First-principles data

Ti-Al compound Ti2Al (space group I4/mmm), cadmium-on-aluminum substitution (Cd_Al), 1 in 9
functional: r²SCAN
a-axis lattice constant: 3.178 Å
length of lattice vector c: 9.960 Å
avg. dopant–NN distance (8 neighbors): 2.828 Å
volumetric strain based on volume per atom: 1.150 %

RbC3O3 (space group C2/m), neutral He interstitial, 28-atom cell
functional: MN12-SX
calculated largest energy gap near the Fermi level: 2.373 eV
calculated electronic gap between occupied and empty levels: 1.496 eV

GaAl3As2Sb2 (space group P3m1), (11-20) surface, 6.3 Å film
functional: HSE06
ionization potential (IP): 5.52 eV

ordered Mg2Si0.25Sn0.75 (space group Pm-3m)
functional: PBEsol
calculated band-gap energy: 0.00 eV